Calculated properties

RPBE//rev-vdW-DF2 predicts that SiH3N(CH3)2* dissociation into SiH2N(CH3)2* and H* on Si-terminated TaSi2(10-12) with 15.7 preadsorbed F atoms per nm² (slab cell with a surface area of 1.53 nm²) (remark: the layer has a lower arrangement that the search missed; the barrier may be too high, as the path starts above the reactants' lowest state; the surface itself rearranges; counts from the reactant's rearranged layer; the top may be too high, as its layer is in a higher form than the reactant's; the search may have missed a lower arrangement of the layer; may include a further rebuilding of the surface; it binds differently on the clean surface) has a ΔE_TS relative to the clean surface (gas-phase reference for both) of 1.80 eV.
RPBE on r²SCAN geometries predicts that tin replacing silicon (SnSi) in titanium disilicide in Cmcm, #63 (lowest of the nonequivalent sites, elemental-reference or zero-vacancy-energy bounds for the rich limits, equilibrium with other compounds disregarded) (remark: not checked against measurements) has a defect formation energy of dissolved Sn, Ti-rich chemical potentials, bulk Sn reference of 0.65 eV and a defect formation energy of dissolved Sn, Si-rich chemical potentials, bulk Sn reference of 1.34 eV.
ωB97X-D3(BJ) gives the gas-phase protolysis RuF5 + HBr → RuBrF4 + HF a TS entropy relative to separated reactants at 298 K and 1 bar, quartet path of -148.6 J/(mol K) and a zero-point term in ΔH‡ for the quartet pathway, referenced to separated reactants of 1.3 kJ/mol.
LAK on r²SCAN geometries predicts that a Zn atom (bonded to 4 O at 1.91 to 2.12 Å) in amorphous Ga-Zn mixed oxide with a molar Ga-to-Zn ratio of 2:1 (defect-free, melt-quenched sample 5) (remark: such values missed their lab check; a learned potential made the glass; the sign means little, as η is near 1) has a ⁶⁷Zn quadrupolar coupling constant C_Q of -15.8 MHz.
HSE06 on r²SCAN geometries predicts that an O atom (bonded to 2 In, 1 Ga and 1 Zn; 2.89 Å from the defect) at interstitial H (charge -1; as H on metal; nearest metals Zn at 1.6 Å, In at 1.9 Å, Zn at 2.5 Å, Ga at 3.5 Å and Ga at 3.5 Å) in a-InGaZnO4 (remark: such values missed their lab check; a learned potential made the glass; usually not the lowest form at this charge) has a nuclear quadrupole coupling constant C_Q of ¹⁷O of 2.85 MHz.
DD-PBE0 on HSE06 geometries gives a germanium–lanthanum defect pair (GeZr–LaZr) in monoclinic zirconium(IV) oxide in P2_1/c, #14 (charge 0, spin 1/2, about C1 symmetry, nucleus: O with 3 Zr at 2.13 to 2.18 Å and 1 O at 2.15 Å, with the most spin) (remark: a lower, rearranged state exists) an isotropic part of the ¹⁷O hyperfine tensor of -61.8 MHz, an A_dip(¹⁷O) (A∥ = A_iso + 2A_dip) of -88.5 MHz, a ¹⁷O quadrupolar coupling constant C_Q of -8.03 MHz and a spin density integrated over the atom's Voronoi cell of 0.545 electrons.
r²SCAN on HSE06 geometries gives a carbon–vacancy defect pair (CN–VB) in boron nitride in F-43m, #216 (charge -1, spin 1/2, about Cs symmetry, nucleus: N with 3 B at 1.50 to 1.52 Å, with the most spin, mean of 2 alike) (remark: in a test radical the isotropic part was over 25% off the all-electron value) a ¹⁴N isotropic hyperfine coupling constant of 50.5 MHz and a dipolar hyperfine coupling T of ¹⁴N (A∥ = A_iso + 2T) of 22.6 MHz.
r2SCAN predicts that C on O's site next to Ti on In's site in bixbyite In2O3 in Ia-3 (in its lowest form at each charge) (remark: not checked against measurements) has a relaxation volume for q = +1, E_F at the VBM of -2.6 Å3, a relaxation volume of the defect with charge +1, electron chemical potential at the CBM of 2.8 Å3, a (dE_f/dε_∥)_min over orientations, (001) biaxial strain, tension positive, q = +1, E_F = E_VBM of -27 meV/%, a maximum dE_f/dε over defect orientations for biaxial tensile strain in the (001) plane, q = +1, E_F at the VBM of 96 meV/%, a strain derivative of the defect formation energy for uniaxial stress along [110] (tensile strain positive), charge state +1, E_F at the VBM, minimum over defect orientations of -25 meV/% and a strain coefficient of the formation energy (tension positive) for uniaxial loading along [110] with free lateral relaxation, most positive over orientations, charge +1, Fermi level at E_V of 58 meV/%.